Simulation summary

Calculations on CaMn2Sb2 (P-3m1) (transition: Néel) with r2SCAN linear response yield a linear-response Curie–Weiss temperature ΘCW of -1319 K.